DFT results

compound, symmetry, system, theory, E_form [eV/atom]
ScIBr, P21/m, "freestanding sheet, 1 layer", rVV10, -1.55
MoIr2, I41/amd, -, MACE-MPA-0 (machine-learned potential), -0.26